r2SCAN gives brittle cleavage along a (111) sheet of Sn solutes occupying Au lattice sites in cubic gold (Fm-3m) (Γ_Sn = 3.39 nm⁻² (1 per 4 primitive 2D cells), cell charge q = 0, cleaved between atomic planes spaced by 2.38 Å) a traction at a rigid opening displacement of 0.25 Å of 8.58 GPa, a traction at a rigid opening displacement of 0.45 Å of 9.70 GPa, a traction at a rigid opening displacement of 0.65 Å of 9.09 GPa, a traction at a rigid opening displacement of 0.9 Å of 7.61 GPa, a traction at a rigid opening displacement of 1.4 Å of 4.66 GPa and a traction at a rigid opening displacement of 2.2 Å of 1.84 GPa. r2SCAN gives cleavage through a sheet of C on Si sites in the (111) plane of Si (Fd-3m) (1.95 C per nm² or 1 per 4 primitive cells of the plane, neutral cell, cut between atomic planes 2.36 Å apart) a traction at a rigid opening displacement of 2.2 Å of 2.64 GPa.